Calculations on CdMgO6Sn4 in #6 with DSH yield a theoretical bandgap energy of 0.85 eV. With DFT (PBEsol), we obtain for GaMgPd6 in #123 a V/N of 14.6 Å3/atom. Calculations on FeMnMoZn in #216 (biaxial ε_∥ = -4.5%, (001) plane) with DFT (LDA) yield a density of electronic states g(E) within roughly 0.2 eV on either side of the Fermi level of 1.102 states/eV per atom, a mean Fermi velocity ⟨v_F⟩ of 1.953 10⁵ m/s, a spin polarization P close to the Fermi level of -40.42 % and a largest atomic spin magnetic moment of 0.493 Bohr magnetons. With PET-OMAD-S (machine-learned potential), we obtain for AlInLiSc in #47 (remark: doubtful: it relaxed to a cell whose proportions differ from the given one's by over 8%) a frequency of the lowest Γ-point optical mode (negative values denote imaginary frequencies) of 63.18 cm-1. With BEEF-vdW, we obtain for CoPt6In in P4/mmm (remark: not the ground state) a V/N of 16.0 Å3/atom. With rVV10, we obtain for 6R-tantalum(IV) selenide (at 4.5 GPa) a density of electronic states g(E) within roughly 0.2 eV on either side of the Fermi level of 0.610 states/eV per atom. Calculations on ordered Si0.5Sn0.5 in #164 (uniaxial [11-20] strain of -1%) with CHGNet 0.3.0 (machine-learned potential) yield a V/N of 27.6 Å3/atom. Calculations on C6H11Cl3O2 in P21/c (at 4 GPa) with DFT (LDA) yield a theoretical bandgap energy of 5.18 eV. Calculations on Fe2GeMn4Si in #115 (biaxial ε_∥ = -3.6%, (001) plane) with PBEsol+SOC (remark: doubtful) yield a theoretical bandgap energy of 0.00 eV. With PBEsol+DMFT, we obtain for Mn2Pd5Sb in #139 (remark: not the ground state) a theoretical bandgap energy of 0.00 eV. With DFT (PBEsol), we obtain for Pt2FeCo in Imm2 a density of 15.83 g/cc, a nearest-neighbor distance averaged over all atoms of 2.457 angstrom, a lattice parameter a of 2.763 angstrom, a unit-cell parameter b of 4.358 angstrom, a c-axis lattice parameter of 8.800 angstrom and an average Pt-site bond length (8 nearest neighbors) of 2.644 angstrom. Calculations on CoGaMnTi in #216 with MACE-MPA-0 (machine-learned potential) yield a frequency of the lowest Γ-point optical mode (negative values denote imaginary frequencies) of 210.4 cm-1. Calculations on C4H5BrClN3 in #2 (at 0.5 GPa) with r2SCAN+D3(BJ) (remark: doubtful) yield an electron band mass of 3.82 m_e. Calculations on Cr4Ni2PdPt in #65 (at 10 GPa) with PET-OMat-S (machine-learned potential) yield a polycrystalline shear modulus in the Voigt-Reuss-Hill approximation of 117.3 GPa, an isotropic Young's modulus in the Voigt–Reuss–Hill (VRH) scheme of 310.0 GPa, a Poisson's ratio (Voigt–Reuss–Hill average) of 0.321, a polycrystalline P-wave velocity of 6.363 km s⁻¹, a polycrystalline shear wave velocity of 3.265 km s⁻¹ and a Debye characteristic temperature from elastic data of 477.9 K. Calculations on CuGa4Ru3 in #166 (at 4 GPa) with DFT (r2SCAN) yield a V/N of 13.2 Å3/atom. Calculations on D03 triiron silicide (uniaxial [001] strain of -2.4%) with hybrid DFT (HSE06) (remark: doubtful) yield an energy difference ΔE with respect to the unstrained lattice of -40.79 meV/atom and a tension-positive uniaxial stress of 9.960 GPa.